Simulation summary

TaZr3Si4C8 [P1, No. 1]
functional: optPBE-vdW
average DOS within approximately ±0.4 eV of the Fermi level: 0.194 states/eV per atom

PtMgBa2O6 [Fm-3m, No. 225], v_O^0, 30 atoms/cell
functional: HSE06 hybrid DFT
average DOS within approximately ±0.4 eV of the Fermi level: 0.395 states/eV per atom